compound & symmetry & case & lab value & method & remark & result \\
\hline
HfSc$_{2}$CdSr$_{2}$Ba$_{2}$O$_{8}$Te$_{2}$ & I$\bar{4}$m2, no. 119 & N-for-O substitution & - & r2SCAN, against HSE06's band edges & - & dopant acceptor level above the VBM 0.25 eV; min(E$_{T}$ − E$_{V}$, E$_{C}$ − E$_{T}$) for the deepest defect level 0.25 eV \\
Fe$_{2}$YGdO$_{6}$ & Pmc2$_{1}$, no. 26 & (0 1 0)-oriented surface & - & r²SCAN & - & surface energy γ 1.4 J/m^2 \\
ReN$_{2}$H & P3m1, no. 156 & - & - & HSE06 & - & calculated E$_{g}$^dir 2.65 eV \\
Bi$_{5}$Y$_{8}$Pb$_{3}$Te$_{24}$ & Cm, no. 8 & - & - & r2SCAN+rVV10 & - & E$_{f}$ -0.9 eV per atom \\
SnTl$_{2}$As$_{2}$O$_{6}$ & P$\bar{3}$m1, no. 164 & (0001)-oriented surface & - & the study of adsorption in HSE06 (starting from r2SCAN+rVV10's structures) & - & CO adsorption energy (HSE06) 0.01 eV \\
ThSmGe$_{2}$ & Amm2, no. 38 & - & - & r²SCAN & 4f moments left out & total magnetic moment per atom 0.0 μ_B/atom \\
SmNb4S8 & P63/mmc & - & - & r²SCAN & - & atomic volume 21 A^3/atom \\
Pd$_{4}$Mo$_{8}$CN$_{5}$ & P$\bar{6}$m2, no. 187 & - & - & r²SCAN & - & total magnetic moment per atom 0.0 μ_B/atom \\
CsSiAsTe & P$\bar{4}$3m, no. 215 & (1 0 0)-oriented surface & - & r²SCAN & - & E$_{vac}$ − E$_{VBM}$ 3.6 eV \\
InScS$_{2}$ & P6$_{3}$/mmc, no. 194 & - & - & r²SCAN & - & theoretical density 4.13 g/cc; decomposition energy (negative if stable) 42 meV per atom; atomization energy per atom 4.59 eV per atom \\
CdSe$_{3}$I$_{2}$ & P$\bar{3}$, no. 147 & - & - & r²SCAN & - & E$_{f}$ -0.3 eV per atom \\
Cd$_{8}$Ag & I4/mmm, no. 139 & (4 1 1)-oriented surface & - & r²SCAN & - & surface energy γ 0.4 J/m^2 \\
La$_{3}$NTe$_{3}$ & C2/m, no. 12 & - & - & r2SCAN+rVV10 & - & atomic volume 32 A^3/atom \\
TaKSeS & P6$_{3}$mc, no. 186 & spin-unpolarized & - & r2SCAN+rVV10 & - & calculated E$_{g}$^dir 1.31 eV \\
Fr$_{3}$C$_{8}$ & R$\bar{3}$m, no. 166 & - & - & r2SCAN+rVV10 & - & E$_{f}$ 0.0 eV per atom \\
Zr$_{3}$YN$_{4}$ & P6$_{3}$mc, no. 186 & - & - & r²SCAN & - & E$_{f}$ -1.9 eV per atom \\
Sc6V13C18 & R-3 & - & - & r²SCAN & - & atomic volume 10 A^3/atom \\
RhPt6Ge & I-42m & (101) surface & - & r²SCAN & - & surface energy γ 1.5 J/m^2 \\
ferroelectric NbLiO$_{3}$ & - & - & shear modulus 66.86 GPa (trigonal, single crystal, 298 K, Hill average of single-crystal constants, adiabatic, ultrasonic pulse), Young's modulus 170 GPa & r²SCAN & - & modulus of elasticity in shear 67 GPa; E-modulus 169 GPa \\
V$_{2}$Ti$_{6}$C$_{3}$N$_{4}$ & I4/mmm, no. 139 & - & - & r²SCAN & - & total magnetic moment per atom 0.0 μ_B/atom \\
V$_{4}$Ag$_{2}$SrO$_{12}$ & P4/nbm, no. 125 & - & - & r²SCAN & - & atomic volume 15 A^3/atom \\
Mo$_{3}$Sc$_{2}$O$_{12}$ & P$\bar{4}$2$_{1}$m, no. 113 & - & - & PBE0 & - & E$_{g}$ (PBE0) 5.40 eV \\
MgCu$_{3}$LiSi$_{2}$S$_{7}$ & Cc, no. 9 & - & - & r²SCAN & - & atomic volume 18 A^3/atom \\
Y$_{2}$O$_{2}$CN$_{2}$ & P$\bar{3}$m1, no. 164 & - & - & r²SCAN & - & hole self-trapping energy 0.31 eV; hole polaron level depth (ε$_{pol}$ − E$_{VBM}$) 1.04 eV \\